Calculated properties

| Formula | Symmetry | System | Method | Remark | E_f [eV] |
|---|---|---|---|---|---|
| Ge4Si | I41/amd | point defect Va_Si[0], Si-rich environment, 50 atoms per supercell | r2SCAN meta-GGA | doubtful | 3.06 |
| BeHg3Zn2Te6 | Cm | neutral Zn vacancy (site 2 of 2), 36-atom cell, from the pure elements | r²SCAN+D3(BJ) | - | 1.99 |
| Ge7Si | Pm | point defect Va_Ge[0] (site 2 of 7), Si-rich environment, 32 atoms per supercell | MACE-MPA-0 (machine-learned potential) | - | 2.22 |
| In2La6O | Fm-3m | point defect La_In[0], 36-atom cell, μi = μi(pure element) | r²SCAN+SOC | - | 2.43 |
| NbW6Mo5 | Immm | neutral H interstitial, 24-atom cell, from the pure elements | BEEF-vdW | doubtful: it includes the strain energy of another functional's geometry | 0.81 |
| TiZnN2 | I-42d | point defect Zn_N[0], 40-atom cell, μi = μi(pure element) | GGA-PBEsol | - | 5.47 |
| Pt2TiS3Se3 | Cm | point defect Se_Pt[0] (next to 3 S and 3 Se), 27-atom cell, μi = μi(pure element) | PET-OMat-S+D3(BJ) (machine-learned potential) | - | 1.71 |
| BeGePAs | I212121 | neutral Ge-on-P antisite, 64-atom cell, from the pure elements | r²SCAN+D3(BJ)-ATM | doubtful: it includes the strain energy of another functional's geometry | 1.58 |
| La2NiCuSi4 | Amm2 | neutral Cu-on-Si antisite (site 1 of 4), 32-atom cell, from the pure elements | r²SCAN+rVV10 | - | 1.11 |
| MgPt2Al | P4/mmm | neutral Al vacancy, 32-atom cell, from the pure elements | r2SCAN meta-GGA | - | 1.94 |
| AuKSe2 | P4/mbm | point defect Va_Au[0], 32-atom cell, μi = μi(pure element) | HSE06 hybrid DFT | doubtful: it includes the strain energy of another functional's geometry | 1.57 |
| Pd2Ge | I4/mmm | point defect Pd_Ge[0], Pd-rich environment, 24 atoms per supercell | GGA-PBEsol | - | 0.91 |